{"formula": "hydrogen-terminated (100) surface of Si0.5Ge0.5 (2×1 reconstruction, one H per dimer atom)", "case": "reaction Si-H* + Hf(NMe2)4 → Si-Hf(NMe2)3* + HNMe2 (ligand exchange on a hydrogen-ended surface), surface cell area 1.22 nm²", "xc": "HSE06-D3(BJ)//r2SCAN+rVV10", "remark": "not checked against measurements; one random arrangement of the alloy", "adsorption energy before reaction (negative if bound) [eV]": -0.83, "reaction energy (from the separated reactants to the separated products) [eV]": -0.43, "reaction energy (from the separated reactants to the adsorbed products, before desorption) [eV]": -0.71, "desorption energy of the gaseous product [eV]": 0.28}